compound; space group; functional; remark; calculated lowest direct bandgap [eV]; measured
Dy4GaSbS9; Aea2, no. 41; optB86b-vdW; 4f levels left out; 2.22; band gap = 2.58 eV (orthorhombic)